Calculated properties

formula, symmetry, system, observed, functional, remark, result
PbGe2SeTe2, No. 156, -, -, r²SCAN+rVV10, -, lattice parameter a 4.218 Å; cell length c 10.88 Å; density 6.801 g/cm3; average nearest-neighbour interatomic distance 2.861 Å
SnSrNa2Cl6, No. 146, -, -, r2SCAN meta-GGA, -, formation enthalpy -2.00 eV per atom
HgLiCl3, No. 12, -, -, r²SCAN+D3(BJ), -, mean atomic volume 24.3 A^3/atom
wulfenite (lead(II) molybdate), -, at 6 gigapascals, "PbMoO4 (I41/a) at ambient pressure: a = 5.41, c = 12.08 Å, density = 6.95 g/cm³ (X-ray density)", r2SCAN meta-GGA, -, lattice parameter a 5.358 Å; cell length c 11.68 Å; density 7.277 g/cm3; average nearest-neighbour interatomic distance 1.899 Å; shortest Pb–X distance (X in the first shell) 2.539 Å; longest Pb–X distance (X = first-shell neighbor) 2.564 Å
Cu2SnS3, Cc, -0.5% uniaxial strain along [001], -, GGA-PBEsol, -, longest S–X distance (X = first-shell neighbor) 2.519 Å; mean transverse strain ε_trans 0.165 %
MnFeAgAl3, I4/mmm, -, -, N12, -, D(E) averaged from about 0.4 eV below to about 0.4 eV above EF 0.762 states/eV per atom; degree of spin polarisation around EF -57.70 %; highest spin moment of any atom 1.390 μB
Sc2SbSe, No. 123, -, -, GGA-PBEsol, -, wavenumber of the lowest-lying optical phonon at the Brillouin zone centre (negative if imaginary) 62.05 cm-1
Ru2Nb2CN, No. 6, -, -, GGA-PBEsol, -, aggregate compressional wave velocity VP 6.127 km/s; aggregate shear-wave velocity VS 3.079 km/s; Debye temperature from elastic constants 447.3 K
AuRbF6, No. 166, -, -, PET-MAD-S 1.6 (machine-learned potential), -, formation enthalpy -1.70 eV per atom
TiHfCN, No. 109, -, -, HSE06 hybrid DFT, -, mean atomic volume 10.9 A^3/atom
Mg3STe2, P-3m1, -, -, r2SCAN meta-GGA, -, hole eff. mass (directional harmonic avg.) 0.377 m0
Al3PdCa3Ge2, No. 189, -, -, r2SCAN meta-GGA, doubtful, D(E) averaged from about 0.2 eV below to about 0.2 eV above EF 0.392 states/eV per atom
Sn3S5Se, No. 157, -, -, rVV10, without LO-TO splitting, highest optical phonon frequency at Γ 303 cm-1
hafnium diantimonide, No. 129, sheared by +2.25% between the [110] and [001] axes, -, WC, -, computed VBM–CBM gap 0.00 eV
CaAuAg3, I4mm, -, -, GGA-PBEsol, -, wavenumber of the lowest-lying optical phonon at the Brillouin zone centre (negative if imaginary) 73.86 cm-1
CdPb2Se2Te, No. 156, -, -, CAM-B3LYP, -, computed smallest valence-to-conduction band gap at the same k-point 3.266 eV
Ga7P4Sb3, No. 160, -, -, optB88-vdW, doubtful: it includes the strain energy of another functional's geometry, formation enthalpy -0.23 eV per atom
Ag2RhTi, No. 139, -, -, GGA-PBEsol, -, computed VBM–CBM gap 0.00 eV
ZnIrFeHf, No. 216, -, -, MACE-MPA-0 (machine-learned potential), -, wavenumber of the lowest-lying optical phonon at the Brillouin zone centre (negative if imaginary) 143.2 cm-1
Al2CdTe4, No. 111, -, -, HSE06 hybrid DFT, -, computed VBM–CBM gap 2.19 eV
TiNb3Mo2C3, P3m1, -, -, revTPSS, doubtful: it includes the strain energy of another functional's geometry, formation enthalpy -0.50 eV per atom
RbGaH, R-3m, on the lattice of KGaH, -, DFT-LDA, -, D(E) averaged from about 0.2 eV below to about 0.2 eV above EF 0.049 states/eV per atom
Pd2InAu2Sb, No. 115, -, -, GGA-PBEsol, -, "direction-averaged Drude plasma frequency 4.253 eV; ħω_p,ab 4.490 eV; intraband plasma energy for polarisation parallel to the c axis 3.733 eV; directionally averaged resistivity–mean free path product 14.51 10⁻¹⁶ Ω m²; product of resistivity and electron mean free path in the ab plane 14.04 10⁻¹⁶ Ω m²; ρλ along the c-axis 15.54 10⁻¹⁶ Ω m²"
AuAgSrGe2, No. 119, -, -, GGA-PBEsol, -, incompressibility 77 GPa
MoRh6Si, P4/mmm, -, -, HSE06 hybrid DFT, -, D(E) averaged from about 0.2 eV below to about 0.2 eV above EF 0.442 states/eV per atom
HgCd5S6, No. 1, -, -, r²SCAN+D3(BJ), -, frequency of the highest optical mode at Γ in the computed cell 314.4 cm-1
Ga2Si2O7, No. 12, -, -, HSE06 hybrid DFT, -, computed VBM–CBM gap 5.73 eV
CdMnIn2F6, No. 225, -, -, r2SCAN meta-GGA, not the ground state, electron effective mass 0.47 m0
ThBaF6, No. 225, -, -, r2SCAN meta-GGA, without LO-TO splitting, highest optical phonon frequency at Γ 548 cm-1
Al3As2P, No. 156, -, -, GGA-PBEsol, -, wavenumber of the lowest-lying optical phonon at the Brillouin zone centre (negative if imaginary) 65.46 cm-1; average high-frequency dielectric constant 9.062; polarization-averaged long-wavelength refractive index 3.010; birefringence n∥ − n⊥ relative to the optic axis -0.002
ScGaAl2N4, R3m, +0.75% biaxial strain in the (0001) plane, -, HSE06 hybrid DFT, -, computed VBM–CBM gap 3.84 eV
ScKO2, No. 194, same cell size and shape as KLuO2, -, HISS+SOC, -, computed smallest valence-to-conduction band gap at the same k-point 6.320 eV